First-principles data

Compound  Symmetry  Method  Calculated minimum direct energy gap [eV]  Calculated electronic band gap Eg with SOC included [eV]
rhombohedral Ag2Pb3Se4  R-3m  HSE06  0.65  0.18